First-principles data

Crystal, Space group, Case, Method, Remark, Result
Ca6GeO8, Fm-3m, -, r2SCAN, -, LTC in the direction of easiest heat flow at 300 K from the phonon Boltzmann equation at the r2SCAN level 8.71 W/(m·K); lattice thermal conductivity enhancement on isotopic purification at 300 K (r2SCAN) 1.3 %
HgAl2GeAs4, I-42m, -, r2SCAN, -, shear modulus 38 GPa; Young's modulus E 97 GPa
SiP, P-3c1, carriers: electrons, "HSE06 with spin-orbit coupling where it matters, over all directions", -, effective mass of electrons 0.37 m0
orthorhombic perovskite DyCoO3, -, "(121) slab, no spin", r2SCAN+U, 4f levels left out, VBM depth below vacuum 6.24 eV
CTe2, Cmce, -, HSE06+D3, -, computed Eg^dir 0.90 eV; density 4.87 g cm⁻³; decomposition energy ΔEd (compound minus competing phases) 1294 meV atom⁻¹
MoFe2Si5, P-4n2, -, r2SCAN, -, bulk modulus 169 GPa
LiMnAlF6, P321, (01-11) slab, r2SCAN+U, -, E_surf 0.75 J m-2
ordered Mg0.5Cd0.5Sb2, F222, "temperature: 300, bands: hse06, carriers: holes, doping: 19", r2SCAN's bands fitted to HSE06's (with spin-orbit coupling), -, "band-gap energy of the bands employed, from HSE06 with spin-orbit coupling (SOC) 0.94 eV"
Cr6AlSi2B6, Cmmm, -, r2SCAN, the magnetic order is undecided, largest atomic magnetic moment 0.27 μB; μ0M 0.00 T; magnitude of the spin polarisation P at the Fermi energy 0.00 %; magnetic energy difference ΔE = E_other − EFM (lowest-energy other order) -1.6 meV per magnetic atom
Li3Mn5Ni5Ge5, Pmmn, -, r2SCAN, -, density 6.55 g cm⁻³; decomposition energy ΔEd (compound minus competing phases) 156 meV atom⁻¹; cohesive energy 3.72 eV per atom; DOS at the Fermi level 0.45 per eV per atom
MnV2F6, C2/m, temperature: 300, HSE06, without scattering by spins, "lattice thermal conductivity along the most conductive direction at 300 K from the Boltzmann transport equation with HSE06 15.49 W/(m·K); isotopically pure mean κL at 300 K (HSE06, BTE) 9.10 W/(m·K); 300 K lattice thermal conductivity (LTC) along a from the Peierls–Boltzmann equation using HSE06 6.65 W/(m·K); lattice thermal conductivity along the b axis at 300 K from the Boltzmann transport equation with HSE06 15.49 W/(m·K); c-axis κl at T = 300 K obtained by solving the BTE at the HSE06 level 5.35 W/(m·K)"
Cu5Al9TiS20, C2/m, -, r2SCAN, -, net magnetization 0.00 μB per atom
Cs6TaVTe8, Pmn21, -, r2SCAN+rVV10, -, formation enthalpy -1.02 eV per atom
Li2MgSiO4, I-4, temperature: 300, r2SCAN, -, c-axis lattice thermal conductivity at 300 K from the Boltzmann transport equation with r2SCAN 21.81 W/(m·K)
PbSnSbO6, P312, -, r2SCAN, -, density 7.37 g cm⁻³; decomposition energy ΔEd (compound minus competing phases) 79 meV atom⁻¹; cohesive energy 4.33 eV per atom; DOS at the Fermi level 0.25 per eV per atom
MnFeCoNiB4, Pm, -, r2SCAN, -, formation enthalpy -0.28 eV per atom